Computed values

Calculations on HfSnS4 (P-3m1) with rev-vdW-DF2 yield a formation energy from the elements of -1.12 eV per atom. With PBEsol, we obtain for Ag₂CoSn (P6₃/mmc, hexagonal) a formation energy from the elements of 0.18 eV per atom. Calculations on Mg2TaAlB8 (P6/mmm) with PBEsol yield a formation energy from the elements of -0.33 eV per atom. Calculations on Cu₅Al₃ (Cmmm, orthorhombic) with r²SCAN yield a formation energy from the elements of -0.22 eV per atom. Calculations on Ca₂SrHf₂O₇ (I4/mmm, tetragonal) with MS2 (remark: doubtful: it includes the strain energy of another functional's geometry) yield a formation energy from the elements of -3.40 eV per atom. Calculations on Mg₆S₅Se (P-3m1, trigonal) with r2SCAN+SOC yield a formation energy from the elements of -1.65 eV per atom. With HSE06, we obtain for Zn₄LaCd (P4/mmm, tetragonal) a formation energy from the elements of -0.10 eV per atom. With BLYP, we obtain for Li₂MgCdP₂ (P-4m2, tetragonal) (remark: doubtful: it includes the strain energy of another functional's geometry) a formation energy from the elements of -0.71 eV per atom.